When KBi(IO3)4 (Pnc2) is calculated with r²SCAN+rVV10 (remark: without LO-TO splitting), the highest optical phonon frequency at Γ is 803 1/cm.

We ran r²SCAN+rVV10 on TlInS2-II (R-3m) (remark: without LO-TO splitting) and found that its highest optical phonon frequency at Γ is 284 1/cm.

When BiRhTe (#198) is calculated with DFT-r2SCAN (remark: without LO-TO splitting), the highest optical phonon frequency at Γ is 197 1/cm.

We ran DFT-r2SCAN on Ca3In2N4 (#15) (remark: without LO-TO splitting) and found that its highest optical phonon frequency at Γ is 628 1/cm.